At the rev-vdW-DF2 level, cyclo[C(CH2)CHCHCHCHCH](ads) on Mo(110) shows a shortest C–Mo bond length between adsorbate and surface of 2.16 angstrom and a length of the longest C-C bond within the adsorbed species of 1.47 angstrom.